First-principles data

According to rev-vdW-DF2, atomic Br on mixed-terminated (Al/Sc) Al3Sc(111) pre-dosed with 8.6 Br per nm² (slab area 1.16 × 10⁻¹⁴ cm² per cell) has a minimum adsorbate–surface Br–Al distance of 2.41 angstrom and a minimum adsorbate–surface Br–Sc distance of 2.75 angstrom.